| formula | symmetry | case | theory | remark | CBM effective mass [mₑ] |
|---|---|---|---|---|---|
| ScZnInO4 | R3m | - | DFT-PBEsol | - | 0.26 |
| SnWO5 | I4mm | - | DFT-PBE | doubtful | 1.42 |
| SnSi₃O₈ | C2/m, monoclinic | - | DFT-r2SCAN | - | 0.39 |
| ZnSn₇O₈ | Cm, monoclinic | - | rev-vdW-DF2 | - | 0.55 |
| RbGeBrI₂ | Cm, monoclinic | - | DFT-PBEsol | - | 0.24 |
| GaAlO3 | Cm | -1% biaxial strain in the (010) plane | DFT (LDA) | - | 0.31 |
| cubic SnSrO₃ | Pm3̄m, cubic | uniaxial [111] strain of +2%, laterally clamped | TPSS | - | 0.18 |
| Sn2BiTaO6 | Amm2 | - | DFT-PBEsol | - | 0.72 |